DFT results

At the r2SCAN level, GaAl3As4 (space group Cc) shows a directionally averaged hole effective mass (harmonic mean) of 0.228 m_e. At the r2SCAN level, the (0 0 1) face of fcc Ni (t_film = 5.3 Å) shows a net magnetization of 0.76 μ_B/atom.